DFT results

β-Si₃N₄(0001) with 6.0 NH₂/nm² and 6.0 NH/nm², band of the Ru-C stretch of CH bonded to two C and Ru (mixed with the Ru-C stretch of C bonded to three C and Ru; one mode per cell) at the reacting site after the step N-H* + Ru(EtCp)(dmpd) → N-Ru(EtCp)* + Hdmpd (dmpd = 2,4-dimethylpentadienyl), 1.5 nm² cell; DFT (PBEsol) (remark: such values missed their lab check in r2SCAN+rVV10; the product may have lower forms; less sure, as it couples to atoms that were held); band position (harmonic approximation): 468 cm^-1
SiO₂ (amorphous, surface OH: 4.1 nm⁻²), band of the torsion of OH bonded to Si (one mode per cell) at the reacting site before the step O-H* + SiMe3(OEt) → O-SiMe2(OEt)* + CH4, 1.5 nm² cell; r2SCAN+rVV10 (remark: such values missed their lab check in r2SCAN+rVV10; one small patch, and a learned potential made the glass; less sure, as it couples to atoms that were held); band position (harmonic approximation): 504 cm^-1; harmonic vibrational frequency upon H-to-D isotopic substitution: 365 cm^-1
zinc-blende GaAs in F-43m, N on As's site next to S on As's site, charge +1, Cs symmetry, local vibrational mode: the highest of 3; PBEsol at r2SCAN's lattice (remark: the cell may be too small); harmonic wavenumber for a supercell of 64 lattice sites with single-k-point sampling: 453 cm^-1
Ir(111), with a quarter layer of O in fcc hollows (2×2), band of the rock of CH2 bonded to C and Ir (mixed with the skeletal bend at C bonded to three C and Pt; one mode per cell) at the reacting site after the step Pt(MeCp)Me3 → C9H15Pt* + H* (Pt(MeCp)Me3 dissociates at a C-H bond of the ring's methyl), 1.0 nm² cell; rev-vdW-DF2 (remark: such values missed their lab check in r2SCAN+rVV10; the product may have lower forms; less sure, as it couples to atoms that were held); band position (harmonic approximation): 335 cm^-1
InGaZnO₄ (amorphous, surface OH: 6.9 nm⁻²), band of the rock of CH3 bonded to Ga (2 modes per cell) at the reacting site after the step O-GaMe2* + H2O → O-GaMe(OH)* + CH4 (earlier: GaMe3 binds at O-H and loses Me as CH4), 1.2 nm² cell; DFT (PBEsol) (remark: such values missed their lab check in r2SCAN+rVV10; one small patch, and a learned potential made the glass; the product may have lower forms); intensity-weighted band center in the harmonic approximation: 729 cm^-1
AlN(10-10) surface with each top-layer Al capped by one OH and each top-layer N by one H, band of the N-H stretch of hydrogen-bonded NH bonded to three Al (one mode per cell) at the reacting site after the step O-H* + HfCl4 → O-HfCl3* + HCl, 0.9 nm² cell; DFT (PBEsol) (remark: the product may have lower forms); band position (harmonic approximation): 3138 cm^-1
pristine Rh(111), band of the Rh-N stretch of NH2 bonded to N and Rh (mixed with the skeletal bend at NH bonded to N and two Rh; one mode per cell) at the reacting site after the step N2H4 → NHNH2* + H* (N2H4 dissociates at a bond to H), 1.0 nm² cell; rev-vdW-DF2 (remark: such values missed their lab check in r2SCAN+rVV10; the product may have lower forms); band position (harmonic approximation): 403 cm^-1
cubic diamond (carbon), defect pair of interstitial C and substitutional Mg, charge -2, C1 but nearly Cs symmetry, local vibrational mode: the highest of 2 found about its light atoms, mostly of atoms other than the defect's C; r2SCAN meta-GGA (remark: the defect has a further local mode, which wasn't calculated); harmonic wavenumber ν̃: 1633 cm^-1; ν̃_harm (¹²C → ¹³C at one nearby C): 1598 cm^-1
bare Mo(110), band of the rock of CH3 bonded to Si (mixed with the rock of CH3 bonded to Mo and Si; the higher in wavenumber of 2 such; one mode per cell) at the reacting site before the step F* + SiMe3* → SiMe3F (earlier: SiMe3F dissociates at its bond to F), 1.1 nm² cell; DFT (PBEsol) (remark: such values missed their lab check in r2SCAN+rVV10); band position (harmonic approximation): 787 cm^-1
zinc-blende SiGe in F-43m, P on Ge's site next to interstitial O, an ordered alloy, charge +1, Cs symmetry, local vibrational mode: the 2nd highest of 7; HSE06 at r2SCAN's lattice; harmonic wavenumber for a supercell of 64 lattice sites with single-k-point sampling: 513 cm^-1
zinc-blende InP in F-43m, vacancy of P next to interstitial H, charge 0, C2v symmetry, local vibrational mode: the 2nd highest of 3, a bend or wag of H across its bonds to In and In; RPBE at r2SCAN's lattice (remark: the cell may be too small; may depend on the cell's size and k-points); harmonic wavenumber ν̃: 603 cm^-1
hydroxylated (0001) surface of α-Al₂O₃ at a bridging OH coverage of 15.3 nm⁻², band of the O-H stretch of hydrogen-bonded OH bonded to two Al (the higher in wavenumber of 2 such; one mode per cell) at the reacting site after the step O-H* + (O)2MoF4* → (O)3MoF3* + HF (earlier: MoF6 binds at O-H and loses F as HF, then the grafted group loses F as HF to another O-H), 1.4 nm² cell; rev-vdW-DF2 (remark: such values missed their lab check in r2SCAN+rVV10; the product may have lower forms); band position (harmonic approximation): 3453 cm^-1